Crystal & Symmetry & Case & Method & Remark & Surface energy [J/m²] & observed \\
\hline
TaWGe2Si2 & C2/m & (100) surface, 12.3 Å film & DFT-PBE & - & 1.71 & - \\
LiScO2 & P41212 & (001) surface, 8.2 Å film & DFT-r2SCAN & - & 1.35 & - \\
orthorhombic tridymite (SiO2) & C2221, #20 & (110) surface plane, 13.2 Å film & MACE-MPA-0 (machine-learned potential) & - & 1.69 & SiO2 (amorphous): mean surface energy 0.27 J/m² (surface enthalpy) \\
AlGa3As4 & Cm & (010) surface, 6.0 Å film & DFT-PBEsol & doubtful: it includes the strain energy of another functional's geometry & 0.70 & - \\
(010) C54 TiSi2 surface & - & 8.3 Å film & DFT-PBE & - & 1.87 & - \\
(100) ordered W0.5Mo0.5 surface & Cmmm, #65 & 9.4 Å film & DFT-PBE & doubtful: it includes the strain energy of another functional's geometry & 3.63 & - \\
zinc-blende GaP & F-43m & (110) surface, 15.6 Å film & revPBE & doubtful: it includes the strain energy of another functional's geometry & 0.64 & surface energy 1.9 J/m² (zinc-blende, (110) face) \\
NiCu3 & R-3m & (11-20) surface, 5.0 Å film & DFT-r2SCAN & doubtful: it includes the strain energy of another functional's geometry & 2.00 & - \\
(001) B20 PtAl surface & - & 9.8 Å film & DFT-PBEsol & doubtful: it includes the strain energy of another functional's geometry & 1.66 & - \\
(10-11) Li2SnN2 surface & P-3m1, #164 & 5.1 Å film & PW91 & - & 0.81 & - \\
(001) Nb surface & Im-3m, #229 & 13.2 Å film & rev-vdW-DF2 & doubtful: it includes the strain energy of another functional's geometry & 2.58 & Nb (Im-3m): mean surface energy 2.21 J/m² (at melting point, in vacuum, zero creep) \\
(11-20) ordered Hg0.5Zn0.5Te surface & R3m, #160 & 4.4 Å film & PBE+D3(BJ) & doubtful: it includes the strain energy of another functional's geometry & 0.29 & - \\
(001) rock-salt GeC surface & Fm-3m, #225 & 15.2 Å film & DFT-PBEsol & - & 0.92 & - \\
InGaAlP3 & P3m1 & (11-20) surface, 8.0 Å film & MACE-MPA-0 (machine-learned potential) & - & 0.64 & - \\
(010) PbZnS2 surface & Cm, #8 & 3.8 Å film & PET-OMAD-S (machine-learned potential) & doubtful: the cells may differ in a second way, such as a distortion that only some of them made, so their differences needn't come from the stated change & 0.09 & - \\
(110) rock-salt TiN surface & Fm-3m, #225 & 9.0 Å film & DFT-r2SCAN & - & 2.91 & - \\
(10-10) HgTe surface & P3221, #154 & 13.7 Å film & DFT-r2SCAN & doubtful: it includes the strain energy of another functional's geometry & 0.25 & - \\
(010) GaAlS3 surface & Cc, #9 & 6.4 Å film & PW91 & doubtful: it includes the strain energy of another functional's geometry & 0.41 & - \\
CoTi & Pm-3m & (110) surface, 8.3 Å film & DFT-PBEsol & doubtful & 1.98 & - \\
(11-20) AgCuBr2 surface & P3m1, #156 & 6.3 Å film & PET-OMat-S (machine-learned potential) & - & -0.01 & - \\
(001) ordered PtGe0.5Si0.5 surface & P21, #4 & 16.3 Å film & r2SCAN+D3(BJ)-ATM+SOC & doubtful: it includes the strain energy of another functional's geometry & 1.00 & - \\
Hf2N2O & C2/c & (001) surface, 7.2 Å film & DFT-r2SCAN & - & 1.51 & - \\
(001) β-TaNO surface & - & 5.1 Å film & SevenNet-0+D3(BJ) (machine-learned potential) & - & 1.71 & - \\
(100) ordered Ga0.5Al0.5N surface & P-4m2, #115 & 14.1 Å film & DFT-PBEsol & - & 2.17 & - \\
(100) NbNO surface & I41md, #109 & 3.9 Å film & DFT-PBE & doubtful: it includes the strain energy of another functional's geometry & 0.48 & - \\
(11-20) ordered AlP0.5Sb0.5 surface & P3m1, #156 & 4.1 Å film & DFT-PBEsol & - & 0.54 & - \\
(100) Mg2SnSiN4 surface & I-4, #82 & 11.8 Å film & optB88-vdW & doubtful: it includes the strain energy of another functional's geometry & 2.95 & - \\
ZrTiO4 & I-4m2 & (100) surface, 5.8 Å film & PET-OMat-S (machine-learned potential) & - & 0.69 & - \\
(11-20) Ca2PI surface & R-3m, #166 & 12.9 Å film & DFT-PBE & - & 0.68 & - \\
(111) fluorite CdF2 surface & Fm-3m, #225 & 9.5 Å film & DFT-PBE & - & 0.32 & - \\
(100) KNi2Se2 surface & I4/mmm, #139 & 3.9 Å film & BLYP & - & 0.24 & - \\
(10-10) TaMoN2 surface & P-3m1, #164 & 5.0 Å film & PET-OMat-S (machine-learned potential) & - & 1.73 & - \\